Computed values

compound, space group, system, theory, result
LuAlCO, No. 166, -, r²SCAN, cell volume per atom 12.7 A^3/atom
La3BS6, No. 36, -, r²SCAN, optical dielectric constant 5.89; minimum optical phonon frequency at q = 0 58 cm⁻¹; max. Gamma-point phonon frequency (incl. LO/TO splitting) 587 cm⁻¹; mean polar phonon frequency 156 cm⁻¹
CaAu5, No. 191, -, r²SCAN, crystal density 13.75 g cm⁻³; signed distance to the hull of all other phases (positive above) 10 meV/atom; atomization energy per atom 3.63 eV per atom; total DOS at the Fermi energy 0.29 per eV per atom
PtZnSi, F-43m, compare: structure, LDA, LDA-calculated energy gap 0.00 eV
Y2ScMg2Ga, No. 123, -, PBEsol, crystal density 4.00 g cm⁻³; total DOS at the Fermi energy 0.96 per eV per atom
Mn3GeS4, No. 139, -, r2SCAN+rVV10, magnetization M 0.00 μB/atom
ScNiGa3, No. 221, -, r²SCAN, formation energy per atom -0.19 eV per atom
YAlGe, No. 63, -, anisotropic Eliashberg theory in r2SCAN, "Tc (anisotropic Eliashberg, r2SCAN) 0.0 K"